Compound & Case & Theory & Remark & H − H(AbA BcB) [meV per unit cell] & Interlayer gap Δz between the interfacial atomic planes [angstrom] \\
\hline
a bilayer of MoSSe (Se-Mo-S from the bottom) on MoSSe (S-Mo-Se from the bottom) in AbA AbA stacking & under a vertical pressure of 8 GPa, sites lettered from the bottom, anions in capitals & DFT (LDA) & not checked against measurements & 339.33 & 3.231 \\